DFT-r2SCAN predicts that AlN (aluminum nitride) (#225) (-1.2% (001) biaxial strain) has a lowest ω_opt(Γ) (< 0 if imaginary) of 426.5 cm-1, an isotropic average of the lattice thermal conductivity tensor at 300 K of 91.00 W/m·K, a κL (⊥ c, 300 K) of 93.43 W/m·K, a lattice thermal conductivity in the c direction at 300 K of 86.12 W/m·K and a lattice thermal conductivity (κxx + κyy + κzz)/3 at 300 K with one isotope per element of 91.07 W/m·K. Experimentally, unstrained AlN (P63mc) has a thermal conductivity of 180 W/(m K) (substrate ceramic) and a thermal conductivity of 285 W/(m K) (300 K). Experimentally, unstrained AlN (hexagonal, P63mc) has a thermal conductivity of 285 W/(m K). SevenNet-0 (machine-learned potential) gives NbO (niobium monoxide) (#221) (+2% (110) biaxial strain) a lowest ω_opt(Γ) (< 0 if imaginary) of 50.57 cm-1. DFT-r2SCAN gives InAlPAs (#156) (P = 3 GPa) a lowest ω_opt(Γ) (< 0 if imaginary) of 60.87 cm-1, an isotropic average of the lattice thermal conductivity tensor at 300 K of 36.56 W/m·K, a κL (⊥ c, 300 K) of 38.37 W/m·K, a lattice thermal conductivity in the c direction at 300 K of 32.93 W/m·K and a lattice thermal conductivity (κxx + κyy + κzz)/3 at 300 K with one isotope per element of 36.66 W/m·K. MACE-MPA-0 (machine-learned potential) gives TiCu3In2 (P4/mmm) a lowest ω_opt(Γ) (< 0 if imaginary) of 60.89 cm-1. DFT-PBEsol gives ZnHgSeTe (#156) (-3% (001) biaxial strain) a lowest ω_opt(Γ) (< 0 if imaginary) of 18.40 cm-1. DFT-r2SCAN predicts that ordered Mg0.8Zn0.2Se (#119) has a lowest ω_opt(Γ) (< 0 if imaginary) of 50.15 cm-1, a mean high-frequency relative permittivity of 4.607, a direction-averaged n(0) of 2.147 and a birefringence Δn (ne − no) of -0.025. DFT-HSE06 predicts that rock salt cadmium oxide (-1.2% (001) biaxial strain) has a lowest ω_opt(Γ) (< 0 if imaginary) of 207.9 cm-1. r²SCAN+D3(BJ) gives CS2 (carbon disulfide) (#167) (P = 2 GPa) a lowest ω_opt(Γ) (< 0 if imaginary) of 19.77 cm-1. SevenNet-0 (machine-learned potential) gives LuAgOS (#67) a lowest ω_opt(Γ) (< 0 if imaginary) of -28.47 cm-1. DFT-PBEsol gives CoAg3Zn4 (P4/mmm) a lowest ω_opt(Γ) (< 0 if imaginary) of 57.98 cm-1, a 300 K lattice-scattering resistivity in the basal plane of 6.637 micro-ohm cm, a c-axis electron-phonon resistivity at 300 K of 6.416 micro-ohm cm, an electron-phonon mass enhancement parameter λ of 0.217 and an electron mean free path at 300 K of 17.47 nm. DFT (LDA) gives RbInSe (Cmcm) (+2% uniaxial strain along [010]) a lowest ω_opt(Γ) (< 0 if imaginary) of 45.95 cm-1. DFT-r2SCAN predicts that TaNbCo4Al6 (#139) (-0.5% (100) biaxial strain) has a lowest ω_opt(Γ) (< 0 if imaginary) of 124.9 cm-1. DFT-r2SCAN gives ordered Sn0.125Si0.875 (#25) (P = 1.5 GPa) a lowest ω_opt(Γ) (< 0 if imaginary) of 85.38 cm-1, an isotropic average of the lattice thermal conductivity tensor at 300 K of 45.77 W/m·K and a lattice thermal conductivity (κxx + κyy + κzz)/3 at 300 K with one isotope per element of 49.66 W/m·K. MEAM (force field) gives MnFe3 (#194) a lowest ω_opt(Γ) (< 0 if imaginary) of 100.0 cm-1. DFT-PBEsol gives PbBi2SnO6 (#146) a lowest ω_opt(Γ) (< 0 if imaginary) of 74.98 cm-1, a mean high-frequency relative permittivity of 6.808, a direction-averaged n(0) of 2.609 and a birefringence Δn (ne − no) of -0.108. SevenNet-l3i5 (machine-learned potential) gives Ti2RhPtGa2 (#187) a lowest ω_opt(Γ) (< 0 if imaginary) of 28.48 cm-1.